First-principles data

When Fe2Co2Pd (I4/mmm) is calculated with r²SCAN, the bulk modulus B0 is 187 GPa.